{"formula": "thortveitite-type Mg2As2O7", "xc": "r2SCAN+rVV10", "density [g/cm³]": 4.00, "energy above competing phases [meV/atom]": 7, "cohesive energy [eV/atom]": 4.79, "experiment": "density 3.982 g/cm³ (thortveitite type, directly measured density)"}